Calculations on substitutional Sb on the Bi site (Sb(Bi)) in rhombohedral Bi2Te3 with r2SCAN+rVV10 yield a Q_Bader(Sb), q = 0 of 0.59 e.